r²SCAN molecular dynamics gives the recoil ejection of NH from the surface of β-Si3N4(0001) slab carrying 6.0 NH2 and 6.0 NH per square nanometer (1.50 nm² cell, 0 K, one simulation of a 11.26 eV kick along the outward normal to the whole NH unit, which is anchored by 2 N-Si bonds and whose N sits 2.35 Å below the top atom) a greatest force pulling the NH back of 6.90 eV/Å, a rise of the NH at the greatest force of 0.8 Å, an angle of its flight from the normal (as the NH comes clear) of 36 degrees, a kinetic energy of its lateral motion (as the NH comes clear) of 0.14 eV, a kinetic energy of its rotation and vibration (as the NH comes clear) of 0.04 eV and a kinetic energy of the slab (as the NH comes clear) of 2.75 eV.